Calculated properties

DFT (r2SCAN) gives TaHf₂LiN₄ (P4/mmm) a density of 11.71 g/cm³, an energy above competing phases of 65 meV/atom, a cohesive energy of 6.79 eV/atom and a states at Fermi level of 0.16 per eV per atom. DFT (PBEsol) gives V3Re4N5 (P-6m2) a density of 13.60 g/cm³, an energy above competing phases of 11 meV/atom and a states at Fermi level of 0.27 per eV per atom. r²SCAN+U gives IrNi₁₆CuO₁₈ (P312) a density of 7.35 g/cm³ and an energy above competing phases of 77 meV/atom. As measured, SnMg2 (Fm-3m) has a density of 3.53 g/cm³ (antifluorite). DFT (r2SCAN) predicts that antifluorite SnMg₂ has a density of 3.60 g/cm³, an energy above competing phases of -65 meV/atom and a cohesive energy of 2.49 eV/atom. DFT (r2SCAN) predicts that Mg₁₂TeS₁₁ (Cmmm) has a density of 2.91 g/cm³ and a cohesive energy of 3.89 eV/atom. r²SCANh gives Ti₇LaBaRb₃₁O₃₂ (P1) a density of 4.01 g/cm³ and an energy above competing phases of 13 meV/atom. DFT (r2SCAN) predicts that PbCu₄Ti₂ (Cmcm) has a density of 8.02 g/cm³, an energy above competing phases of 166 meV/atom, a cohesive energy of 3.91 eV/atom and a states at Fermi level of 0.42 per eV per atom. r²SCAN+rVV10 predicts that In₂Sr₃BaO₆Cl₂ (P2₁) has a density of 5.37 g/cm³, an energy above competing phases of 24 meV/atom and a cohesive energy of 5.02 eV/atom. DFT (PBEsol) gives Cu₅Ni₂Sc₂ (C2/m) a density of 7.42 g/cm³, an energy above competing phases of -6 meV/atom and a states at Fermi level of 0.56 per eV per atom. DFT (r2SCAN) predicts that ZnV2O4(OH)2 (Pnma) has a density of 4.28 g/cm³, an energy above competing phases of 21 meV/atom and a cohesive energy of 4.97 eV/atom. DFT (r2SCAN) predicts that Zn₄OsRu₃Ni₂₄ (Amm2) has a density of 9.99 g/cm³, an energy above competing phases of 62 meV/atom, a cohesive energy of 4.52 eV/atom and a states at Fermi level of 1.02 per eV per atom. DFT (r2SCAN) gives ZnBe2O3 (Cmc21) a density of 4.44 g/cm³, an energy above competing phases of 21 meV/atom and a cohesive energy of 5.44 eV/atom. r²SCAN+rVV10 predicts that Ba₁₆OTe₁₅ (Im-3m) has a density of 5.13 g/cm³, an energy above competing phases of 69 meV/atom and a cohesive energy of 4.47 eV/atom. r²SCAN+rVV10 gives BiLa₃O₃ (P4₂/mnm) a density of 7.14 g/cm³, an energy above competing phases of 18 meV/atom and a cohesive energy of 6.43 eV/atom. r²SCAN+rVV10 gives LiBiSe2 (Fd-3m) a density of 6.50 g/cm³, an energy above competing phases of -20 meV/atom and a cohesive energy of 3.22 eV/atom. r²SCAN+U predicts that V₄In₃NiO₁₆ (P-1) has a density of 4.61 g/cm³ and an energy above competing phases of 44 meV/atom. In experiments on SnMg2O4 (Fd-3m), the density is 4.74 g/cm³. DFT (r2SCAN) gives SnMg₂O₄ (P4₁22) a density of 4.77 g/cm³, an energy above competing phases of -9 meV/atom and a cohesive energy of 5.07 eV/atom. r²SCAN+rVV10 gives NbSnO₄ (Cmmm) a density of 6.35 g/cm³, an energy above competing phases of 111 meV/atom and a cohesive energy of 5.96 eV/atom. DFT (r2SCAN) predicts that Pt₂ScY₂ (R-3) has a density of 8.85 g/cm³, an energy above competing phases of 31 meV/atom, a cohesive energy of 5.87 eV/atom and a states at Fermi level of 0.96 per eV per atom. DFT (r2SCAN) predicts that HfAu₂MgO₄ (P2/m) has a density of 10.11 g/cm³, an energy above competing phases of 76 meV/atom and a cohesive energy of 5.42 eV/atom. DFT (r2SCAN) gives Rh₃Tm₂Ge (R-3m) a density of 11.62 g/cm³, an energy above competing phases of -6 meV/atom and a states at Fermi level of 0.53 per eV per atom. HSE06+D3 gives N₈O₁₆ClF₄₈P₇ (Cmmm) a density of 2.53 g/cm³. DFT (r2SCAN) predicts that CdP2H (C2221) has a density of 3.56 g/cm³ and a cohesive energy of 2.65 eV/atom. DFT (r2SCAN) predicts that Zn₂Pt₅ (Ibam) has a density of 17.33 g/cm³, a cohesive energy of 4.75 eV/atom and a states at Fermi level of 0.628 per eV per atom. r²SCAN+rVV10 predicts that ordered Hf₀.₅Zr₀.₅Se₂ (C2/c) has a density of 6.07 g/cm³, an energy above competing phases of 30 meV/atom and a cohesive energy of 5.44 eV/atom. DFT (r2SCAN) gives TaHfLuN₄ (P2₁/c) a density of 11.72 g/cm³, an energy above competing phases of -27 meV/atom and a cohesive energy of 7.13 eV/atom. DFT (r2SCAN) gives TiGeO₃ (R-3) a density of 3.85 g/cm³, an energy above competing phases of 94 meV/atom and a cohesive energy of 5.86 eV/atom. DFT (r2SCAN) gives Ag₃As₂O₆ (P6₃/mcm) a density of 6.80 g/cm³, an energy above competing phases of 86 meV/atom, a cohesive energy of 3.67 eV/atom and a states at Fermi level of 0.13 per eV per atom. r²SCANh predicts that Cu12Hg5BeIn12S30 (Cm) has a density of 5.26 g/cm³ and an energy above competing phases of 20 meV/atom. DFT (r2SCAN) gives SnAu₄Rh₄Mn₅ (P4/nmm) a density of 12.12 g/cm³, an energy above competing phases of 10 meV/atom, a cohesive energy of 4.34 eV/atom and a states at Fermi level of 0.28 per eV per atom. DFT (r2SCAN) gives Rh₂HgS₄ (Fd-3m) a density of 6.67 g/cm³, an energy above competing phases of -26 meV/atom and a cohesive energy of 3.85 eV/atom. r²SCAN+rVV10 gives W₃Pb₄Sr₁₁N₁₂ (R3) a density of 6.34 g/cm³, an energy above competing phases of 163 meV/atom and a cohesive energy of 4.80 eV/atom.